Q: What does MS1 give for Ta$_2$MoIr$_3$ in Pmc2$_1$ (remark: doubtful: it includes the strain energy of another functional's geometry)?
A: The mixing energy relative to MoIr and TaIr in the Pmma structure is -24.12 meV atom⁻¹.